Calculated properties

Crystal & Method & Remark & ΔE(singlet → triplet) [kJ/mol] \\
\hline
gaseous PtO(CH3)2(CO) & PBE0-D3(BJ)//ωB97X-D3(BJ) & - & 54.4 \\
gaseous RuO(CH2CHCHCH2)(CO)2 & PW6B95-D3(BJ)//ωB97X-D3(BJ) & - & 18.0 \\
gaseous CrO(NH2NH)(OH)Cl2 & PBE0-D3(BJ)//ωB97X-D3(BJ) & spin-contaminated; hybrids probably favor this open-shell state too much & 2.4 \\
gaseous Mo(N(CH3)2)3(CH3) & PW6B95-D3(BJ)//ωB97X-D3(BJ) & a ground state's spin is unsure & 4.6 \\
gaseous Ir(SiH3)2Cl3 & PW6B95-D3(BJ)//ωB97X-D3(BJ) & a species has a lower, rearranged form; strong spin-orbit coupling is left out & 28.4 \\
gaseous RuH(CH3O)Cl2(CO)2 & ωB97M-V//ωB97X-D3(BJ) & - & 32.3 \\
gaseous RuO(HCOO)F3 & PBE0-D3(BJ)//ωB97X-D3(BJ) & - & 23.1 \\
gaseous Mo(CH3CH(CH3)O)(N(CH3)2)3 & PBE0-D3(BJ)//ωB97X-D3(BJ) & - & 27.3 \\